Simulation summary

compound, symmetry, method, length of lattice vector a [angstrom], unit-cell edge length c [angstrom], theoretical density [g/cm³], mean nearest-neighbor separation [angstrom], shortest interatomic distance involving Co [angstrom]
CoVGe, "P4/nmm, no. 129", GGA-PBEsol, 3.990, 5.322, 7.152, 2.371, 2.310